DFT results

The ligand transfer F* + SiCl2(CH3)2 → Cl* + SiFCl(CH3)2, which hands Cl to the added Zr atom (originally bonded to 6 F) on β-ZrF4(100) with one additional formula unit of ZrF4 (lateral cell area of 1.54 nm²) was studied in r2SCAN+rVV10 (remark: this method missed its lab check on barriers), where its activation energy from the adsorbed state equals 0.64 eV, its ΔE_TS (relative to the separated reactants) equals -0.04 eV, its reverse activation energy from the adsorbed products equals 0.89 eV and its E_a,overall (largest rise from any state to a later one, incl. desorption) equals 0.91 eV. Within transition-state theory on RPBE//r2SCAN+rVV10, the reaction O-Zr(C5H5)(NMe2)2* + O3 → O-Zr(NMe2)2(C5H5O3)* (oxidant's insertion; following O-H* + ZrCp(NMe2)3 → O-Zr(C5H5)(NMe2)2* + HNMe2; the grafted Zr is bonded to one O of the surface) on α-cristobalite SiO2(101) with 4.9 single Si-OH groups per nm² (1.63 nm² slab cell) (remark: not checked against measurements; an electron probably moves on adsorption; one determinant describes ozone poorly; the surface has already gained unpaired spins) is found to have a log10(k/s⁻¹) from the adsorbed state at 100 °C of 1.5, a log10(k/s⁻¹) from the adsorbed state at 200 °C of 3.6, a log10(k/s⁻¹) from the adsorbed state at 300 °C of 5.0 and a log10(k/s⁻¹) from the adsorbed state at 400 °C of 6.0. A defect pair of a hydrogen interstitial and tin on the gallium site (H_i–Sn_Ga) in InGaZnO4 (P2/m, No. 10) (cation-ordered cell, M = 1 μB at charge +1, M = 0 μB at charge 0, metastable structure in charge state +1) was studied in DD-r2SCAN + one-dimensional multiphonon theory with HSE06 coupling (remark: one charge is never the lowest (negative U); the pair isn't bound at some charges; one vibration describes it poorly; near or past the s-wave limit, so it only shows fast capture; such values missed their lab check badly, and real capture can be far faster), where its direct nonradiative multiphonon electron capture cross section at T = 300 K, initial charge state +1 equals 5.8e-13 cm². the gas-phase reaction Sc(Me-amd)Cp2 → Sc(CH3NC(CH3)NCH2)Cp2 + H (Me-amd: N,N'-dimethylacetamidinate) was studied in a collision-limit estimate on r2SCAN-D4//PBE0-D3(BJ) with Lindemann falloff (remark: not checked against measurements), where its log10 of an upper bound on the rate constant in s⁻¹ at 300 °C, in 100 Pa of N2 equals -14.1. Within ωB97M(2)//PBE0-D3(BJ), the gas-phase reaction TaH(OEt)4 → Ta(OEt)3 + EtOH (remark: not checked against measurements) is found to have a ΔH(298 K) of reaction of 248.1 kJ/mol. An ordered monolayer of the phosphonic acid C4H11O3P (R-PO(OH)2 → RPO3* + H2, R = butyl) on clean Ru(0001) single-crystal surface (coverage 3.97 molecules nm⁻², 1 per surface cell) was studied in rev-vdW-DF2, where its N_gauche in the tails equals 0 per cell, its average number of bonds formed with the substrate equals 3 per molecule and its avg. bond length, adsorbate O to substrate Ru equals 2.05 Å. An In atom (bonded to 5 O; 3.81 Å from the defect) at interstitial H (charge -1; as H on metal; nearest metals In at 1.9 Å, In at 2.0 Å, Ga at 3.2 Å, Ga at 3.3 Å and In at 3.3 Å) in a-In–Ga–Zn–O with cation ratio In:Ga:Zn = 2:1:1 was studied in LAK on r2SCAN geometries (remark: such values missed their lab check, which had only other elements; a learned potential made the glass; usually not the lowest form at this charge), where its C_Q(¹¹⁵In) equals 203 MHz. a short-circuited metal-ferroelectric-metal capacitor of P4mm PbTiO3(001) with SrO-terminated SrNbO3(001) as the metal (17 cation layers, TiO2-terminated, cubic perovskite SrNbO3 strained to match the film, abrupt interfaces, single domain) was studied in r2SCAN+rVV10 (remark: not checked against measurements; sensitive to the k-mesh; carriers spilled into the film in r2SCAN+rVV10, so barriers and fields reflect a pinned band edge, not the interface), where its dielectric displacement at the film centre equals 74.7 μC/cm². Within transition-state theory on RPBE//r2SCAN+rVV10, the etch step (*Si)SiF3 + HF(g) → *SiH + SiF4(g) (HF breaking the last Si-Si back bond; once the site has reacted with 2 F2) on (111) surface of silicon with one F atop every top-layer Si atom (lateral cell area of 1.15 nm²) (remark: r2SCAN+rVV10 missed its lab check on barriers; a lower path may exist; an adsorbed atom starts beneath the surface) is found to have a log10 of the rate in s⁻¹ at which a free site reacts over the barrier with the gas at 1 Torr, 25 °C of -25.5, a log10 of the rate in s⁻¹ at which a free site reacts over the barrier with the gas at 1 Torr, 250 °C of -13.4 and a log10 of the rate in s⁻¹ at which a free site reacts over the barrier with the gas at 1 Torr, 600 °C of -6.9. Within harmonic transition-state theory on r2SCAN+rVV10//rev-vdW-DF2, NH3* + Cl* → NH2* + HCl* on TiN(100) (N/Ti termination) (remark: the same calculation in rev-vdW-DF2 missed its lab check on barriers; freeing the products takes more than this barrier; a lower minimum lies just before the saddle; no saddle, and the path may rise further; a reactant or product has no intact minimum) is found to have a log10(k_f/s⁻¹) at 200 °C, per site at unit coverages of -6.7, a log10(k_f/s⁻¹) at 300 °C, per site at unit coverages of -3.1 and a log10(k_f/s⁻¹) at 400 °C, per site at unit coverages of -0.5. Within r2SCAN+rVV10, octafluorocyclobutane adsorbed on bare β-Ga2O3(010) (undissociated, 0.73 molecules/nm²) (remark: the surface is metastable, as it has a lower form) is found to have a surface distortion energy of 0.01 eV, a molecular deformation energy on adsorption of 0.03 eV, an interaction energy between the deformed adsorbate and the deformed surface of -0.71 eV and a non-local dispersion part of the adsorption energy of -0.35 eV. the fragmentation of adsorbed SiH3CH2CHCH2 into CH2CHCH2 and SiH3 adspecies on Si-terminated CoSi2(111) was studied in optB88-vdW//rev-vdW-DF2 (remark: not checked against measurements), where its energy of reaction with all species adsorbed separately equals -0.68 eV. The removal of one surface atom as MoO2F2(g) on slab of Mo(110) with preadsorbed O (0.50 ML, 2×1 pattern, threefold hollow positions) and 3.6 F atoms subsequently adsorbed per nm² (lateral cell area of 1.12 nm²) was studied in RPBE//r2SCAN+rVV10 (remark: not checked against measurements; an upper bound), where its E_removal (easiest site found, any ligands from the surface) equals 4.52 eV. Within r2SCAN+rVV10, a top Al atom (originally bonded to 3 F and 3 O) carrying 1 C2H5 (the surface has 1 F fewer) on fluorine-passivated α-Al2O3(0001) with 10.2 fluorine atoms per nm² (with surface reconstruction, 1.37 nm² surface cell) (remark: a state may be metastable; the starting site has a lower form; the surface has many rebuilt forms, and lower ones may exist) is found to have a net Bader charge on the Al atom of 2.48 e, a total Bader charge of the ligands of -0.67 e, a displacement of the Al atom away from the surface of 0.01 Å, a shortest aluminum–surface bond length of 1.82 Å and a number of bonds still linking the Al atom to the surface of 4. a Si dangling bond (backed by two Si and one O) with As in place of the Si near the interface of HfO2/SiO2 on Si(001) (0.6 Å deep in Si, interface 1, top SiO2/Si(001) interface) was studied in r2SCAN (remark: one site in one model; not checked against measurements), where its passivation reaction energy (negative if exothermic) exchanging atoms with grey As and Si (Fermi level at mid-gap of Si) equals 0.00 eV. Ga on Zn's site next to a vacancy of Zn in wurtzite ZnO (P63mc) (charge +1, spin 1, about Cs symmetry, nucleus: Zn with 4 O at 1.94 to 2.00 Å, 2.0 Å from the atom with the most spin, mean of 2 alike, the lower in isotropic coupling's size of 2 such) was studied in DD-PBE0 on HSE06 geometries (remark: the isotropic part lacks core polarization), where its isotropic part of the zinc-67 hyperfine coupling equals -9.28 MHz and its ⁶⁷Zn anisotropic hyperfine constant b (A∥ = a + 2b) equals -0.90 MHz. Within r2SCAN with HSE06 band edges, a boron interstitial (B_i) in normal spinel MgAl2O4 (remark: a lower state may be missing; a charge may not be stable; a further charge may be stable) is found to have a lowest stable charge state q of -2 e. gaseous S(OH) (name: hydroxosulfur) was studied in binary-encounter-Bethe (BEB) theory on Hartree-Fock orbitals with an ωB97M-V threshold (remark: not checked against measurements), where its total ionisation cross section σ_ion for 10 eV electrons equals 0.0294 Å², its total ionisation cross section σ_ion for 12 eV electrons equals 0.346 Å², its total ionisation cross section σ_ion for 15 eV electrons equals 0.923 Å², its total ionisation cross section σ_ion for 20 eV electrons equals 1.94 Å², its total ionisation cross section σ_ion for 30 eV electrons equals 3.49 Å² and its total ionisation cross section σ_ion for 50 eV electrons equals 4.80 Å². an isolated pair of neutral Co and Rb atoms (lowest electronic state found, head-on collision, by centre-of-mass energy) was studied in scalar-relativistic Hartree-Fock (remark: not checked against measurements), where its minimum interatomic separation R_min in a collision at 3000 eV equals 0.404 Å. the reaction SiN(CH3)2* → N(CH3)2* + Si* on Ru/Si-terminated CsCl-type RuSi(110) was studied in rev-vdW-DF2, where its length of the breaking N-Si bond in the transition state equals 2.65 Å, its ν‡ (magnitude of the imaginary frequency, fixed slab) equals 89 cm-1, its net Bader charge of the adsorbate at the transition state equals -0.16 e and its ZPE correction to E_a,fwd equals -0.04 eV. Within HSE06, a sodium interstitial (Na_i) in c-BAs (minimum-energy geometry along the jump path) (remark: not checked against measurements) is found to have an isotropic elastic dipole in charge state +1 with the Fermi level at the VBM (positive for lattice expansion) of 15.2 eV. Within r2SCAN+rVV10//rev-vdW-DF2, adsorbed CH3CCH on Si-terminated NbSi2(10-12) (remark: the same calculation in rev-vdW-DF2 missed its lab check) is found to have an adsorption energy, with more negative values meaning stronger binding of -2.81 eV and a formation energy relative to CH4(g) and H2(g) of 2.49 eV. Within HSE06-D3(BJ)//r2SCAN+rVV10, the reaction SiCl2* → SiCl* + Cl* (decomposition of an adsorbed fragment; the group's Cl moves to a surface Ge atom that is bonded to its site) bridging neighbouring atoms of two dimers in one row (Si and Si) on otherwise clean Si0.5Ge0.5(001)-2×1 with its in-plane lattice constant fixed to that of Si (strain −2.0%) (2.36 nm² slab cell) (remark: not checked against measurements; one random arrangement of the alloy; the reference surface relaxed to a lower form) is found to have an energy change of the reaction of 0.21 eV. the Σ39 (752)[-111] symmetric tilt grain boundary in bcc W was studied in r2SCAN + Landauer transport (remark: this method missed its lab check), where its resistance–area product (RA) equals 1.36 fΩ m², its 1 − T̄ (T̄ = mean electron transmission probability) equals 53.0 % and its Landauer conductance per unit cross-sectional area equals 0.3887 ×10¹⁵ S/m².